Calculations on Al at the Si position (AlSi) (next to 1 Ge and 3 Si) in GeSi7 (P-43m, No. 215) (substituted fraction x = 1/28) with DFT (LDA) yield a calculated HOMO-LUMO energy gap ΔE_HL of 0.000 eV.

With PET-MAD-S 1.6 (machine-learned potential), we obtain for the (001) surface of BaAg2TiSe4 (I222) (12.6 Å film) a surface energy γ of 0.3 J m⁻².

With HSEsol, we obtain for Sc substituting for Y in NaYF4 (R-3m) (1 in 4) a calculated widest DOS gap near the Fermi level E_F of 8.317 eV and a calculated HOMO-LUMO energy gap ΔE_HL of 8.317 eV.

Calculations on InAlGa2Sb4 (Pmm2, No. 25) with DFT-r2SCAN yield a conduction-band effective mass of 0.03 m0.